Calculated properties

r2SCAN+rVV10 run on (100) face of ZnCl2 in the δ phase, reaction Zn* + TMEDA(g) → Zn(TMEDA)* (TMEDA = tetramethylethylenediamine) at a top Zn atom (originally bonded to 4 Cl), 1.82 nm² cell (remark: not checked against measurements) finished: ligand-uptake reaction energy = -1.10 eV
r2SCAN+rVV10 run on t-HfO2 (101) slab in vacuum (P42/nmc, 6 cation layers), indexed on a 3.6 × 3.6 × 5.2 Å cell, bare, doped with 1 Zr for Hf per 45 Å² cell, dopants in the middle layers (remark: not checked against measurements; the doped film is only metastable; the k-mesh can miss a band edge) finished: ionization energy averaged over both surfaces = 7.16 eV, E_vac − E_CBM averaged over both faces = 2.52 eV, calculated band gap (counting any surface states) = 4.64 eV
HISS + transition-state theory with a kT/h prefactor run on regular O atom near the a-Al2O3/a-InGaZn4O7 interface, 0.2 Å into the amorphous Al2O3 from interface 1, total charge +1, reaction: O-H → H on another O, sought towards the channel's middle (remark: one path at one site in one model; the reactants have a lower arrangement; not checked against measurements) finished: log10 of the ZPE-corrected forward rate constant in s⁻¹ at 125 °C = 0.9, log10 of the ZPE-corrected forward rate constant in s⁻¹ at 400 °C = 6.0
LAK on r2SCAN geometries run on a-InGaZnO (In:Ga:Zn = 1:1:2), In atom (bonded to 5 O; to 6 O without the defect; 3.28 Å from the defect) at an O vacancy (charge +2; the missing O was bonded to 2 In and 2 Zn; nearest metals Zn at 1.7 Å, In at 2.6 Å, Ga at 3.0 Å, Zn at 3.1 Å and Zn at 3.2 Å) (remark: such values missed their lab check, which had only other elements; a learned potential made the glass; includes a lasting rearrangement of the glass) finished: C_Q (e²qQ/h) of ¹¹⁵In = 190 MHz
scalar-relativistic PBE0 run on free pair of neutral magnesium and copper atoms, lowest electronic state found, relative to the separate atoms (remark: not checked against measurements) finished: energy relative to the separated atoms at R = 0.15 Å = 11618.4 eV, energy relative to the separated atoms at R = 0.2 Å = 6659.4 eV, energy relative to the separated atoms at R = 0.25 Å = 4251.9 eV, energy relative to the separated atoms at R = 0.3 Å = 2782.4 eV, energy relative to the separated atoms at R = 0.35 Å = 1874.8 eV, energy relative to the separated atoms at R = 0.4 Å = 1306.8 eV
one-shot HSE06 on r2SCAN+rVV10 orbitals and geometries run on a free-standing (010) film of 8 cation layers cut from polar orthorhombic (Pca21) HfO2, polar axis c, bare (remark: this method missed its lab check; the k-mesh can miss a band edge) finished: IP (bulk VBM, average of both sides) = 8.58 eV
DFT-LDA run on Al-doped tetragonal (P42/nmc) HfO2 with Al on 12.5% of cation sites and compensating vacancies on 3.12% of O sites, clamped to the polar phase's (111) plane at +2% biaxial strain, in its own lowest orientation, one quasi-random Hf28Al4O62 cell (remark: not checked against measurements; the tetragonal cell is distorted, and is tetragonal only on average) finished: smallest of the three pseudocubic lattice parameters = 5.011 angstrom, intermediate pseudocubic lattice parameter = 5.017 angstrom, longest cell edge in the pseudocubic setting = 5.168 angstrom
r2SCAN+rVV10//rev-vdW-DF2 run on decomposition of surface-bound CH3C(C)CH2 to surface-bound CH3C(C)CH and hydrogen adatom on Rh(111) (remark: the same calculation in rev-vdW-DF2 missed its lab check; the slab's lower magnetic state isn't used) finished: activation energy from the adsorbed reactant = 0.47 eV
r2SCAN with HSE06 band edges run on tetragonal BTO (space group P4mm, #99), carbon substitutional on oxygen (C_O), on the 2c site with 2 Ti neighbours at a mean 1.99 Å (remark: the perfect host is probably unstable at 0 K) finished: E_ZPL (hole capture, initial charge 0) = 2.25 eV, relaxation energy for hole capture in charge state 0 = 1.60 eV, average phonon energy for hole capture in charge state 0 = 29 meV, lower bound on the Huang–Rhys factor S for hole capture in charge state 0 = 55.7, classical activation energy for non-radiative capture of a hole by the defect with charge 0 = 0.07 eV
harmonic transition-state theory on rev-vdW-DF2 run on reaction Mo(OH)* → Mo* + OH* on Mo/N-terminated β-Mo2N(001) (remark: this method missed its lab check on barriers) finished: lg(k_fwd/s⁻¹) at 200 °C = 2.0, lg(k_fwd/s⁻¹) at 300 °C = 3.7, lg(k_fwd/s⁻¹) at 400 °C = 4.9, 300 °C reverse rate constant per site at unit coverages, log10(k/s⁻¹) = 10.9
r2SCAN+rVV10 run on one Li atom on free-standing monolayer 1T-ZrS2 with two S vacancies, one in each face and as close as they can be, where it lands (remark: the spin state depends on the k-mesh) finished: Hirshfeld magnetic moment of Li = 0.00 μB, total magnetisation = 1 μB
HSE06 (relaxed in HSE06) run on interstitial O2 in amorphous In-Zn-O (In:Zn = 1:2), at a site beside a void where it rests at charge -1 as a superoxide ion, with O bonded to Zn at 2.08 Å, Zn at 2.15 Å, Zn at 2.49 Å, and O bonded to In at 2.22 Å, In at 2.47 Å, Fermi level at the conduction band minimum, against O2 gas (remark: a learned potential made the glass; not checked against measurements, and a related check on crystals missed; without dispersion; one site in one model) finished: E_f (q = -2) = 0.32 eV
ωB97M-V//ωB97X-D3(BJ) run on the gas-phase dissociative ionization e⁻ + In(OMe)3 → In(OMe)2⁺ + OCH3 + 2 e⁻ (remark: not checked against measurements) finished: thermodynamic threshold (T = 0 K) = 10.22 eV
ωB97M-V//ωB97X-D3(BJ) run on breakup of free B(GeH3)Cl2⁺ into the GeH3⁺ fragment ion and its neutral partner BCl2 (remark: not checked against measurements) finished: ΔE of dissociation at 0 K = 1.87 eV
r2SCAN + a wind-force scattering model run on Mo (molybdenum) (space group Im-3m, #229), exchange of a solute Zr atom with a neighboring Mo vacancy, 2.73 Å jump with fractional vector 0.5, 0.5, 0.5 (remark: this method missed its lab check; its sign is often wrong in transition metals) finished: electron-wind coefficient K = Z*_wind ρ for current along the jump (negative for a push along the electron flow) = 72 μΩ-cm
PBE0-D3(BJ)/SMD//B3LYP-D4 run on the aqueous cleavage of the Ge-O bond of GeH(GeH3)2-OH (a cluster model of germanium) by HF2⁻, 3 further explicit waters, etchant at 1 mol/L, associative path (remark: this method missed its lab check) finished: effective activation Gibbs energy at 25 °C (maximum rise above the lowest preceding minimum, reactants included) = 52.9 kJ/mol, log10 k (Eyring, per bond, k in s⁻¹, 25 °C, 1 M etchant) = 3.5
r2SCAN+rVV10//rev-vdW-DF2 run on reaction Cu(dmap)* → Cu* + dmap* on Al-terminated θ-CuAl2(001), dmap: 1-dimethylamino-2-propoxide (remark: this method puts whole depositions too far uphill; the surface itself rearranges) finished: reaction energy relative to isolated adsorbed species, without coadsorbate interactions = -0.23 eV
r²SCAN run on a-InZnO (In:Zn = 2:1), O atom (neighbours Zn at 1.92 Å (which has 4 O), In at 2.07 Å (5 O), In at 2.10 Å (6 O), In at 2.42 Å (6 O); 1.86 Å from the defect) at an O vacancy (charge +2; the missing O was bonded to 3 In and 1 Zn; nearest metals Zn at 1.9 Å, In at 2.3 Å, In at 2.6 Å, In at 2.7 Å and In at 3.2 Å) (remark: such values missed their lab check; a learned potential made the glass) finished: oxygen-17 quadrupolar coupling C_Q = -1.57 MHz, asymmetry parameter η of the electric field gradient tensor = 0.53
harmonic transition-state theory on rev-vdW-DF2 run on the reaction BHCl2* → BHCl* + Cl* on Ru(0001) (remark: this method missed its lab check on barriers) finished: lg(k_fwd/s⁻¹) at 200 °C = 12.0, lg(k_fwd/s⁻¹) at 300 °C = 12.2, lg(k_fwd/s⁻¹) at 400 °C = 12.3, 300 °C reverse rate constant per site at unit coverages, log10(k/s⁻¹) = 5.3, base-10 logarithm of the reactive sticking coefficient at 300 °C = 0.0
r2SCAN on r2SCAN+rVV10 geometries run on bare a-InGaZnO4 surface, surface In atom (bonded to 3 O, and to O of the adsorbate; 4.2 Å below the adsorbate-free surface's top heavy atom) beside adsorbed atomic O, coverage 0.86 per nm² (remark: one small patch, and a learned potential made the glass; a bond of the surface opens) finished: In Bader charge (ground state) = 1.90 e, Bader charge on core-ionised In, counting the hole's positive charge = 2.31 e
harmonic transition-state theory on RPBE//rev-vdW-DF2 run on surface reaction SiH2Cl2(ad) → SiHCl2(ad) + H(ad) on the Si termination of C54-TiSi2(111) in the presence of 8.8 preadsorbed Br atoms per nm², 1.36 nm² cell (remark: the surface itself rearranges; the layer rearranges into a higher form than its reference, and a lower one may exist; an adsorbed state may be short-lived; the layer has a lower arrangement that the search missed; counts from the reactant's rearranged layer; the top may be too high, as its layer is in a higher form than the reactant's; the search may have missed a lower arrangement of the layer; may include a further rebuilding of the surface; the layer is metastable) finished: 300 °C reverse rate constant per site at unit coverages, log10(k/s⁻¹) = -2.5
r2SCAN+rVV10 run on Ni_2 cluster supported on a MoSe2 monolayer, unreacted with the surface (remark: this method missed its lab check; rests on an intact structure that is metastable against reacting with the surface) finished: energy of the heaped or upright form less the flat-lying form = 0.91 eV
r²SCAN run on a Si dangling bond (backed by three N) near the interface of SiO2 on Si3N4 (model 2), 5.4 Å into the amorphous Si3N4 from interface 1, Fermi level at the VBM of amorphous Si3N4, against H2 molecules (remark: one site in one model; not checked against measurements) finished: formation energy in charge state +1, referenced to the H-passivated site = 0.29 eV, formation energy in charge state 0, referenced to the H-passivated site = 1.32 eV
binary-encounter-Bethe (BEB) theory on Hartree-Fock orbitals with an ωB97M-V threshold run on gaseous TiCp2, name: bis(cyclopentadienyl)titanium (remark: not checked against measurements; Hartree-Fock's electronic state may differ from DFT's) finished: peak electron-impact TICS = 27.5 Å², energy of the electron-impact ionisation cross-section maximum = 70 eV
optB88-vdW//r2SCAN+rVV10 run on clean (111) facet of Cu, H2O adsorbed on a full inhibitor layer of ethanol (bound by EtOH → C2H5O* + ½ H2; 4.7 per nm²), 1.48 nm² cell (remark: r2SCAN+rVV10 missed its lab check on layers' densities and losses; includes a rearrangement of the surface) finished: molecular adsorption energy (negative if bound) = -0.49 eV
r²SCAN run on a-GaZnO (Ga:Zn = 1:5), Zn atom (bonded to 4 O; 3.61 Å from the defect) at interstitial H (charge -1; as H on metal; nearest metals Zn at 1.7 Å, Zn at 1.8 Å, Zn at 2.6 Å, Zn at 3.3 Å and Zn at 3.3 Å) (remark: such values missed their lab check; a learned potential made the glass; usually not the lowest form at this charge) finished: ⁶⁷Zn quadrupole coupling C_Q (eQV_zz/h) = 27.0 MHz, asymmetry parameter η of the electric field gradient tensor = 0.37
r²SCAN run on (Gd, Ta) co-doped monoclinic HfO2 (P21/c) with 3.12% Gd and 3.12% Ta on the cation sites, stress-free, one quasi-random Hf30GdTaO64 cell finished: orientationally averaged static dielectric constant, clamped cell = 18.0, lowest principal static dielectric constant at constant strain = 14.8, intermediate principal clamped static permittivity ε^S = 18.7, largest eigenvalue of the static dielectric tensor at fixed strain = 20.6
r2SCAN+rVV10 run on amorphous TiO2 with 4.1 OH per 100 Å² of surface, tricarbonyl(trimethylenemethane)ruthenium adsorbed on a full inhibitor layer of 3-hexyne (bound by hexyne + H* → C6H11*; 2.7 per nm²), 1.46 nm² cell (remark: not checked against measurements; one patch of a glass that a learned potential made) finished: molecular adsorption energy (negative if bound) = -0.49 eV
r²SCAN run on Sn-doped InAs (F-43m, 2.8×10²⁰ cm⁻³, 1.56% of In sites substituted), periodic array of neutral dopants, at the undoped r2SCAN+rVV10 lattice, no spin-orbit coupling (remark: not checked against measurements) finished: number of conduction electrons per impurity atom = 1
ωB97M-V/SMD//B3LYP-D4 run on the aqueous cleavage of the Si-O bond of Si(OH)3-OHf(OH)3 (a cluster model of a silicate of Hf) by acid hydrolysis with H3O⁺, 3 further explicit waters, etchant at 1 mol/L, associative path (remark: this method missed its lab check; includes the metal's uptake of water; the metal may hold too few waters; forms with a further bridge, which can be much lower, were left out) finished: electronic energy of the reactant complex relative to the isolated reactants = -156.8 kJ/mol, electronic energy of transition state 1 (silicon–oxygen bond formation) referenced to the infinitely separated reactants = -83.6 kJ/mol, electronic energy of intermediate 1 (adduct) referenced to the infinitely separated reactants = -89.1 kJ/mol, electronic energy of TS2 (H transfer) relative to the separated reactants = -86.7 kJ/mol, electronic energy change on forming the second intermediate (an adduct) from the isolated reactants = -109.1 kJ/mol, electronic energy of the third saddle point (Si-O breaking) relative to the separated-reactant limit = -90.0 kJ/mol
r²SCAN run on amorphous In-Ga-Zn oxide (In:Ga:Zn = 3:1:1), In atom (bonded to 4 O and 1 H; to 5 O without the defect; 1.94 Å from the defect) at an O vacancy holding one H (charge +1; as H on metal; the missing O was bonded to 2 In and 2 Zn; nearest metals Zn at 2.0 Å, In at 2.1 Å, In at 2.4 Å, Zn at 2.6 Å and Zn at 3.1 Å) (remark: not checked against measurements; a learned potential made the glass; without the cell's charged background, about 0.2 eV higher per unit of positive charge; with the core hole its sign may differ) finished: initial-state contribution to the In 1s binding energy shift from the average over In atoms in the defect-free film = 0.34 eV, initial-state contribution to the In 1s binding energy shift, referenced to the same atom with no defect present = 0.37 eV
HSE06-D3(BJ)//r2SCAN+rVV10 run on H-terminated Si(100)-(2×1), one H per dimer atom, etch step (*Si)2(*SiH)SiH + H2O2(g) → (*Si)2SiH(OH) + *SiH(OH) (H2O2 breaking the Si-Si dimer bond), 1.18 nm² cell (remark: r2SCAN+rVV10 missed its lab check on barriers; a higher saddle may lie on the way; a lower path may exist; other bonds change too; the etchant has already bound at the start; the saddle covers only part of the step; the saddle may be that of another motion) finished: energy barrier for the back reaction = 5.99 eV